Simulation summary

With DFT (r2SCAN), we obtain for PbGe9 (C2) a density of states at the Fermi level of 0.323 states/eV per atom.
Calculations on Ti2Se3Te (P3m1) with r2SCAN+rVV10 yield a density of states at the Fermi level of 0.393 states/eV per atom.
Calculations on HfTi2NiSi4 (Pm) with DFT (PBE) yield a density of states at the Fermi level of 0.573 states/eV per atom.
With DFT (LDA), we obtain for Ge2SbGaTe5 (P3m1) (remark: doubtful) a density of states at the Fermi level of 0.350 states/eV per atom.
With DFT (r2SCAN), we obtain for Al a density of states at the Fermi level of 0.394 states/eV per atom and a mean Fermi velocity of 14.82 10⁵ m/s.
Calculations on Ga3AsSb2 (P3m1) with PW91 yield a density of states at the Fermi level of 0.033 states/eV per atom.
With GFN1-xTB (tight binding), we obtain for NbMoS2Se2 (P3m1) a density of states at the Fermi level of 1.003 states/eV per atom.
Calculations on Mn2Fe3 (C2/m) with LDA (VWN) yield a density of states at the Fermi level of 1.611 states/eV per atom, a spin polarisation near the Fermi level of 55.34 % and a largest spin moment on one atom of 2.072 μB.
With DFT (r2SCAN), we obtain for NbZrCN (P4/mmm) (-1.5% uniaxial strain along [100]) a density of states at the Fermi level of 0.345 states/eV per atom and a mean Fermi velocity of 8.099 10⁵ m/s.
Calculations on TaZrSi2 (R-3m) (+1% biaxial strain in the (0001) plane) with WC yield a density of states at the Fermi level of 0.585 states/eV per atom.
Calculations on TaTiC2 (P-6m2) (at 3 GPa) with DFT (r2SCAN) yield a density of states at the Fermi level of 0.441 states/eV per atom and a mean Fermi velocity of 5.258 10⁵ m/s.
With RPBE, we obtain for Ni2GeSi (Pmc21) a density of states at the Fermi level of 0.283 states/eV per atom.